Simulation summary

crystal	symmetry	system	functional	result	lab value
ScPtGe$_{2}$As$_{5}$	P4/nmm	-	r2SCAN+rVV10	density ρ 7.16 g/cm3; energy relative to competing phases 222 meV per atom; cohesive energy per atom 4.11 eV/atom; N(E$_{F}$) 0.34 per eV per atom	-
TaCoSi$_{2}$	P4/nmm	-	r²SCAN	density ρ 9.21 g/cm3; energy relative to competing phases 167 meV per atom; cohesive energy per atom 5.89 eV/atom; N(E$_{F}$) 0.24 per eV per atom	-
V$_{2}$Mn$_{2}$C	P4/mmm	-	r²SCAN	density ρ 6.43 g/cm3; cohesive energy per atom 4.97 eV/atom; N(E$_{F}$) 0.523 per eV per atom	-
SiTeSe	P21/c	-	r2SCAN+rVV10	density ρ 3.95 g/cm3; energy relative to competing phases 23 meV per atom; cohesive energy per atom 3.61 eV/atom	-
Bi$_{5}$Fe$_{3}$O$_{12}$	P1	-	r2SCAN+rVV10	density ρ 7.78 g/cm3; cohesive energy per atom 4.49 eV/atom	-
AuBO$_{3}$	C2	no spin	r²SCAN	density ρ 6.70 g/cm3; cohesive energy per atom 4.79 eV/atom	-
Ba$_{2}$GaO$_{3}$	P6$_{3}$mc	-	r²SCAN	density ρ 5.77 g/cm3; energy relative to competing phases 92 meV per atom; cohesive energy per atom 5.03 eV/atom	-
Sr3InRuO6	R-3c	-	r²SCAN	density ρ 6.18 g/cm3; energy relative to competing phases 31 meV per atom; cohesive energy per atom 5.18 eV/atom	-
MnZrSe$_{3}$	P2$_{1}$/m	-	r2SCAN+rVV10	density ρ 5.59 g/cm3; energy relative to competing phases 57 meV per atom; cohesive energy per atom 4.77 eV/atom; N(E$_{F}$) 0.33 per eV per atom	-
LaYSc$_{2}$O$_{6}$	P4$_{2}$mc	-	r²SCAN	density ρ 5.34 g/cm3; cohesive energy per atom 7.14 eV/atom	-
ZnHfRuO6	P321	-	r²SCAN	density ρ 7.25 g/cm3; energy relative to competing phases 96 meV per atom; cohesive energy per atom 5.42 eV/atom; N(E$_{F}$) 0.36 per eV per atom	-
Cu$_{4}$OsNb$_{3}$O$_{12}$	R$\bar{3}$	-	r2SCAN+U	density ρ 6.97 g/cm3; energy relative to competing phases 63 meV per atom	-
BiAlSe2F4	Cmme	-	r2SCAN+rVV10	density ρ 5.88 g/cm3; energy relative to competing phases 172 meV per atom; cohesive energy per atom 4.22 eV/atom; N(E$_{F}$) 0.10 per eV per atom	-
BaTa3Zn5	P-6m2	-	r²SCAN	density ρ 9.18 g/cm3; energy relative to competing phases 46 meV per atom; N(E$_{F}$) 0.51 per eV per atom	-
Y6CrGe	Amm2	-	r²SCAN	density ρ 4.70 g/cm3; energy relative to competing phases 72 meV per atom; cohesive energy per atom 4.25 eV/atom; N(E$_{F}$) 0.93 per eV per atom	-
Pt$_{2}$O$_{3}$	Cmmm	-	r²SCAN	density ρ 12.22 g/cm3; energy relative to competing phases 170 meV per atom; cohesive energy per atom 4.40 eV/atom; N(E$_{F}$) 0.53 per eV per atom	-
MgBe$_{4}$O$_{5}$	R3m	-	r²SCAN	density ρ 3.08 g/cm3; cohesive energy per atom 5.94 eV/atom	-
BaSnSb$_{2}$S$_{6}$	P2$_{1}$/m	-	r2SCAN+rVV10	density ρ 4.79 g/cm3; energy relative to competing phases 66 meV per atom; cohesive energy per atom 3.78 eV/atom	-
NaPd2Al	Fm-3m	-	r²SCAN	density ρ 7.19 g/cm3; energy relative to competing phases 169 meV per atom; cohesive energy per atom 3.67 eV/atom; N(E$_{F}$) 0.42 per eV per atom	-
CsRuO6Cl	P1, triclinic	-	r²SCAN	density ρ 3.32 g/cm3; energy relative to competing phases 43 meV per atom; cohesive energy per atom 3.68 eV/atom	-
BeGe$_{2}$P$_{2}$	P1	-	r2SCAN+rVV10	density ρ 3.91 g/cm3; energy relative to competing phases 47 meV per atom; cohesive energy per atom 4.05 eV/atom	-
ScPd4Ga3	R3	-	r²SCAN	density ρ 9.17 g/cm3; energy relative to competing phases 1 meV per atom; cohesive energy per atom 4.40 eV/atom; N(E$_{F}$) 0.22 per eV per atom	-
RbBC$_{7}$	Ama2	-	r2SCAN+rVV10	density ρ 2.43 g/cm3; energy relative to competing phases -51 meV per atom; cohesive energy per atom 6.91 eV/atom	-
HfSbPS6	P2_1/c, monoclinic	-	r2SCAN+rVV10	density ρ 3.87 g/cm3; energy relative to competing phases 69 meV per atom; cohesive energy per atom 4.24 eV/atom	-
MgPdInSb$_{3}$	Imm2	-	r2SCAN+rVV10	density ρ 5.92 g/cm3; energy relative to competing phases 195 meV per atom; cohesive energy per atom 3.08 eV/atom; N(E$_{F}$) 0.39 per eV per atom	-
Lu$_{2}$Mn$_{3}$Si	R$\bar{3}$m	-	r²SCAN	density ρ 8.47 g/cm3; energy relative to competing phases 68 meV per atom; cohesive energy per atom 4.16 eV/atom; N(E$_{F}$) 0.65 per eV per atom	-
GaTiO$_{3}$	Cmcm	-	r2SCAN+U	density ρ 5.15 g/cm3; energy relative to competing phases 79 meV per atom	-
AlB2-type CrB2	P6/mmm	-	r²SCAN	density ρ 5.21 g/cm3; energy relative to competing phases -12 meV per atom; cohesive energy per atom 5.64 eV/atom; N(E$_{F}$) 0.37 per eV per atom	density = 5.2 g/cm³ (ceramic, bulk density)
ThC	P6$_{3}$/mmc	-	r²SCAN	density ρ 10.59 g/cm3; energy relative to competing phases 43 meV per atom; cohesive energy per atom 7.14 eV/atom; N(E$_{F}$) 0.40 per eV per atom	ThC (Fm-3m): density = 10.65 g/cm³ (given as specific gravity), cohesive energy = 7.436 eV per atom (heats of formation)
MgWMo$_{2}$Se$_{6}$	C2/c	-	r2SCAN+rVV10	density ρ 7.13 g/cm3; energy relative to competing phases 87 meV per atom; cohesive energy per atom 4.60 eV/atom	-
BeAlVSiO8P	P3	-	r2SCAN+U	density ρ 3.14 g/cm3	-
Ca$_{2}$CuIn	Amm2	-	r²SCAN	density ρ 4.07 g/cm3; energy relative to competing phases 50 meV per atom; cohesive energy per atom 2.94 eV/atom; N(E$_{F}$) 0.51 per eV per atom	-